Crystal & Space group & Case & Functional & Remark & Result \\
\hline
Al$_5$CuPtNi & #99 & - & r2SCAN & - & average DOS within approximately ±0.2 eV of the Fermi level 0.321 states/eV per atom \\
VRu7 & Fm-3m & on the lattice of VNi7 & r2SCAN & doubtful & average DOS within approximately ±0.2 eV of the Fermi level 0.746 states/eV per atom \\
ScGe$_2$BiS$_5$ & #160 & - & rev-vdW-DF2 & - & average DOS within approximately ±0.2 eV of the Fermi level 0.237 states/eV per atom \\
Mn8Ge & I4/mmm & -1.6% biaxial strain in the (001) plane & PBEsol & - & average DOS within approximately ±0.2 eV of the Fermi level 1.231 states/eV per atom; E$_{strain}$ 5.473 meV per atom; average of the two in-plane principal stresses (tension taken as positive) -5.175 GPa \\
RuNiAl$_3$ & #156 & - & MS0 & - & average DOS within approximately ±0.2 eV of the Fermi level 0.603 states/eV per atom \\
Ti2NbPt & Ama2 & - & r2SCAN+rVV10 & - & average DOS within approximately ±0.2 eV of the Fermi level 0.724 states/eV per atom \\
Al$_4$Pt$_2$Mn & #166 & - & r2SCAN+rVV10 & - & average DOS within approximately ±0.2 eV of the Fermi level 0.278 states/eV per atom; spin polarisation near the Fermi level 32.70 %; largest single-site spin moment (m$_{max}$) 3.672 Bohr magnetons \\
Au$_2$PbBaAs$_2$ & #164 & (11$\bar{2}$0) biaxial strain, ε = +1.6% & r2SCAN & - & average DOS within approximately ±0.2 eV of the Fermi level 0.157 states/eV per atom; E$_{strain}$ 3.671 meV per atom; average of the two in-plane principal stresses (tension taken as positive) 1.476 GPa \\
AlTi$_2$BaO$_6$ & #8 & - & AM05 & - & average DOS within approximately ±0.2 eV of the Fermi level 0.319 states/eV per atom; spin polarisation near the Fermi level 73.38 %; largest single-site spin moment (m$_{max}$) 0.618 Bohr magnetons \\
Ce$_2$O$_2$Cl$_5$ & #65 & - & HSE03 & - & average DOS within approximately ±0.2 eV of the Fermi level 0.539 states/eV per atom \\
Ru$_3$V & #221 & - & LDA & - & average DOS within approximately ±0.2 eV of the Fermi level 1.190 states/eV per atom; mean Fermi velocity ⟨v$_F$⟩ 4.378 10⁵ m/s \\
rock-salt InP & #225 & (001) biaxial strain, ε = -1.5% & AM05 & - & average DOS within approximately ±0.2 eV of the Fermi level 0.535 states/eV per atom; mean Fermi velocity ⟨v$_F$⟩ 7.346 10⁵ m/s; E$_{strain}$ 5.062 meV per atom; average of the two in-plane principal stresses (tension taken as positive) -2.900 GPa \\
CdGaCuPt & #216 & - & PBEsol & - & average DOS within approximately ±0.2 eV of the Fermi level 0.297 states/eV per atom; mean Fermi velocity ⟨v$_F$⟩ 10.94 10⁵ m/s; C$_{11}$ 143.8 GPa; C$_{12}$ 149.2 GPa; C$_{44}$ 21.76 GPa \\
AuAg$_3$Pd$_4$Pt & #44 & +1.12% [001]/[100] shear strain & PBEsol & - & average DOS within approximately ±0.2 eV of the Fermi level 0.563 states/eV per atom; E$_{strain}$ 0.520 meV per atom; shearing stress 0.943 GPa \\
Sn$_2$Pd$_2$Nd & #139 & - & HSE06 & doubtful: the run may have ended in a false, metastable or unconverged electronic or spin state & average DOS within approximately ±0.2 eV of the Fermi level 1.130 states/eV per atom; spin polarisation near the Fermi level 55.99 %; largest single-site spin moment (m$_{max}$) 3.609 Bohr magnetons \\
CuAgBaSb$_2$ & #129 & - & r2SCAN+rVV10+SOC & - & average DOS within approximately ±0.2 eV of the Fermi level 0.356 states/eV per atom \\
Cu$_2$AgIr & #10 & - & WC & - & average DOS within approximately ±0.2 eV of the Fermi level 0.703 states/eV per atom; mean Fermi velocity ⟨v$_F$⟩ 3.953 10⁵ m/s \\
Lu3NiGa2Al3 & P-62m & - & HSE06 & - & average DOS within approximately ±0.2 eV of the Fermi level 0.189 states/eV per atom \\
PtFe$_6$Mn & #25 & - & BEEF-vdW & - & average DOS within approximately ±0.2 eV of the Fermi level 0.816 states/eV per atom; spin polarisation near the Fermi level -8.15 %; largest single-site spin moment (m$_{max}$) 2.963 Bohr magnetons \\
Nb$_5$Se$_2$ & #139 & - & rev-vdW-DF2 & - & average DOS within approximately ±0.2 eV of the Fermi level 0.778 states/eV per atom \\
CuPtSrGe$_2$ & #119 & - & PBEsol & - & average DOS within approximately ±0.2 eV of the Fermi level 0.482 states/eV per atom \\
Zr3NiO & Cmcm & +1% uniaxial strain along [100], other dimensions held & r2SCAN & - & average DOS within approximately ±0.2 eV of the Fermi level 0.674 states/eV per atom; E$_{strain}$ 1.339 meV per atom; uniaxial stress (tension positive) 2.771 GPa \\
RuSe$_2$ & #194 & - & LDA & - & average DOS within approximately ±0.2 eV of the Fermi level 1.020 states/eV per atom \\
Mo$_2$S$_3$ & #11 & +2.25% equibiaxial strain in (001), other strain components zero & AM05 & doubtful: the average over energy may be far from the value at the Fermi level itself, and can even change the other way & average DOS within approximately ±0.2 eV of the Fermi level 0.447 states/eV per atom \\
Al$_3$Rh$_5$ & #65 & - & r2SCAN & - & average DOS within approximately ±0.2 eV of the Fermi level 0.535 states/eV per atom \\
Pb$_4$Au$_3$CuLa$_2$ & #115 & - & PBEsol & doubtful & average DOS within approximately ±0.2 eV of the Fermi level 0.362 states/eV per atom \\
Zn$_6$Mo & #225 & - & LDA & - & average DOS within approximately ±0.2 eV of the Fermi level 0.730 states/eV per atom \\
CuInCs$_4$As$_2$ & #12 & - & HSE06 & - & average DOS within approximately ±0.2 eV of the Fermi level 0.658 states/eV per atom \\
Zn$_3$Pb$_2$SeTe$_4$ & #107 & - & r2SCAN & - & average DOS within approximately ±0.2 eV of the Fermi level 0.274 states/eV per atom \\
GaZnRuIr & #216 & (110) biaxial strain, ε = +2% & r2SCAN & - & average DOS within approximately ±0.2 eV of the Fermi level 0.903 states/eV per atom; mean Fermi velocity ⟨v$_F$⟩ 4.490 10⁵ m/s; E$_{strain}$ 12.27 meV per atom; average of the two in-plane principal stresses (tension taken as positive) 7.055 GPa \\
Ta$_2$Se$_3$ & #11 & (001) biaxial strain, ε = +1.5% & OFR2 & - & average DOS within approximately ±0.2 eV of the Fermi level 0.426 states/eV per atom \\
LaZrPd6 & P4/mmm & - & WC & - & average DOS within approximately ±0.2 eV of the Fermi level 0.183 states/eV per atom \\